Calculated properties

formula & system & theory & remark & log10(k$_{max}$ / s⁻¹) for total one-step unimolecular decomposition at 100 °C, with k$_{max}$ an upper bound & log10(k$_{max}$ / s⁻¹) for total one-step unimolecular decomposition at 200 °C, with k$_{max}$ an upper bound & log10(k$_{max}$ / s⁻¹) for total one-step unimolecular decomposition at 300 °C, with k$_{max}$ an upper bound & log10(k$_{max}$ / s⁻¹) for total one-step unimolecular decomposition at 400 °C, with k$_{max}$ an upper bound & lower-limit temperature for total one-step unimolecular decomposition at 0.01 s⁻¹ [°C] \\
\hline
gaseous Cu(P(CH3)3)Cp & 10 Pa in 100 Pa of N2 & unimolecular rate theory on CCSD(T)//PBE0-D3(BJ) & the same calculation in ωB97M-V missed its lab check on main-group rates & -15.0 & -8.1 & -3.6 & -0.4 & 345 \\